DFT results

r2SCAN + SOC gives LuBr₂Cl in C2 a SOC-induced valence-band spin splitting of 0.00 meV, a linear spin-splitting coefficient for holes of 0.06 eV Å and a spin splitting ΔCB of 0.00 meV.
r2SCAN + SOC predicts that GaLa₃Te₆ in Cmc2₁ has a SOC-induced valence-band spin splitting of 0.00 meV and a spin splitting ΔCB of 0.00 meV.
r2SCAN + SOC predicts that LaZn3P3 in Pnma has a SOC-induced valence-band spin splitting of 0.00 meV, a linear spin-splitting coefficient for holes of 0.00 eV Å, a spin splitting ΔCB of 0.00 meV and a coefficient α of the linear-in-k spin splitting in the conduction band of 0.00 eV Å.
r2SCAN + SOC gives ordered Ba₁.₅Ca₀.₅TcN₃ in P3̄m1 a SOC-induced valence-band spin splitting of 0.00 meV, a linear spin-splitting coefficient for holes of 0.00 eV Å, a spin splitting ΔCB of 0.00 meV and a coefficient α of the linear-in-k spin splitting in the conduction band of 0.00 eV Å.
r2SCAN + SOC predicts that SrAu2F8 in I-4 has a SOC-induced valence-band spin splitting of 14 meV, a linear spin-splitting coefficient for holes of 0.05 eV Å and a spin splitting ΔCB of 0.00 meV.
r2SCAN + SOC gives potassium Kurrol's salt (KPO3) in P21/c a SOC-induced valence-band spin splitting of 0.00 meV, a linear spin-splitting coefficient for holes of 0.00 eV Å, a spin splitting ΔCB of 0.00 meV and a coefficient α of the linear-in-k spin splitting in the conduction band of 0.00 eV Å.
r2SCAN + SOC gives Hg2SICl in C2/m a SOC-induced valence-band spin splitting of 0.00 meV, a linear spin-splitting coefficient for holes of 0.00 eV Å, a spin splitting ΔCB of 0.00 meV and a coefficient α of the linear-in-k spin splitting in the conduction band of 0.00 eV Å.
r2SCAN + SOC predicts that AcSc(BO3)2 in R-3 has a SOC-induced valence-band spin splitting of 0.00 meV, a linear spin-splitting coefficient for holes of 0.00 eV Å, a spin splitting ΔCB of 0.00 meV and a coefficient α of the linear-in-k spin splitting in the conduction band of 0.00 eV Å.